| Compound | Symmetry | Method | Result |
|---|---|---|---|
| TaPd<sub>8</sub>Zn<sub>2</sub> | C2/m, #12 | r²SCAN | average partial charge on tantalum by Bader partitioning 1.66 e; average partial charge on palladium by Bader partitioning -0.33 e; average partial charge on zinc by Bader partitioning 0.50 e |
| CoRh<sub>4</sub>Zn<sub>2</sub>Sn | P4/mmm, #123 | r²SCAN | average partial charge on cobalt by Bader partitioning 0.50 e; average partial charge on rhodium by Bader partitioning -0.57 e; average partial charge on zinc by Bader partitioning 0.47 e; average partial charge on tin by Bader partitioning 0.81 e |
| La2Ag5Al3 | P-4m2 | r²SCAN | average partial charge on lanthanum by Bader partitioning 1.50 e; average partial charge on silver by Bader partitioning -0.75 e; average partial charge on aluminum by Bader partitioning 0.24 e |
| Ca2Pd4SnSi3 | P-4m2 | r²SCAN | average partial charge on calcium by Bader partitioning 1.43 e; average partial charge on palladium by Bader partitioning -0.96 e; average partial charge on tin by Bader partitioning 0.36 e; average partial charge on silicon by Bader partitioning 0.20 e |
| Ca<sub>3</sub>La<sub>5</sub>Se<sub>8</sub> | R-3m, #166 | r²SCAN+rVV10 | average partial charge on calcium by Bader partitioning 1.45 e; average partial charge on lanthanum by Bader partitioning 1.57 e; average partial charge on selenium by Bader partitioning -1.52 e |
| C24H12B2N4S4 | P-1 | r²SCAN+rVV10 | average partial charge on carbon by Bader partitioning 0.15 e; average partial charge on hydrogen by Bader partitioning 0.09 e; average partial charge on boron by Bader partitioning 1.15 e; average partial charge on nitrogen by Bader partitioning -1.23 e; average partial charge on sulfur by Bader partitioning -0.50 e |
| Cs3GeSe3 | C2/m | r²SCAN+rVV10 | average partial charge on cesium by Bader partitioning 0.78 e; average partial charge on germanium by Bader partitioning 0.78 e; average partial charge on selenium by Bader partitioning -1.04 e |
| SrRhIn2Al2 | Pmma | r²SCAN | average partial charge on strontium by Bader partitioning 1.31 e; average partial charge on rhodium by Bader partitioning -2.99 e; average partial charge on indium by Bader partitioning -0.35 e; average partial charge on aluminum by Bader partitioning 1.19 e |
| Co<sub>2</sub>FeSi | P4/mmm, #123 | r²SCAN | average partial charge on cobalt by Bader partitioning -0.35 e; average partial charge on iron by Bader partitioning 0.39 e; average partial charge on silicon by Bader partitioning 0.30 e |
| MnCoRuAl | F-43m | r²SCAN | average partial charge on manganese by Bader partitioning 0.62 e; average partial charge on cobalt by Bader partitioning -0.68 e; average partial charge on ruthenium by Bader partitioning -1.84 e; average partial charge on aluminum by Bader partitioning 1.89 e |
| Li<sub>2</sub>IrO<sub>4</sub> | C2/m, #12 | r²SCAN | average partial charge on lithium by Bader partitioning 0.90 e; average partial charge on iridium by Bader partitioning 2.25 e; average partial charge on oxygen by Bader partitioning -1.01 e |
| hexagonal YGaO<sub>3</sub> | P6<sub>3</sub>cm, #185 | r²SCAN | average partial charge on yttrium by Bader partitioning 2.24 e; average partial charge on gallium by Bader partitioning 1.94 e; average partial charge on oxygen by Bader partitioning -1.39 e |
| Fe<sub>2</sub>Ga<sub>2</sub>S<sub>5</sub> | P6<sub>3</sub>/mmc, #194 | r²SCAN+rVV10 | average partial charge on iron by Bader partitioning 1.09 e; average partial charge on sulfur by Bader partitioning -0.95 e |
| SrLaNi2P2 | P-3m1, #164 | r²SCAN | average partial charge on strontium by Bader partitioning 1.39 e; average partial charge on lanthanum by Bader partitioning 1.57 e; average partial charge on nickel by Bader partitioning -0.27 e; average partial charge on phosphorus by Bader partitioning -1.21 e |
| CaSi<sub>7</sub>N<sub>10</sub> | Pc, #7 | r²SCAN | average partial charge on calcium by Bader partitioning 1.62 e; average partial charge on silicon by Bader partitioning 3.20 e; average partial charge on nitrogen by Bader partitioning -2.40 e |
| Ba<sub>2</sub>PaVO<sub>6</sub> | Fm-3m, #225 | r²SCAN | average partial charge on barium by Bader partitioning 1.58 e; average partial charge on protactinium by Bader partitioning 2.83 e; average partial charge on vanadium by Bader partitioning 1.96 e; average partial charge on oxygen by Bader partitioning -1.32 e |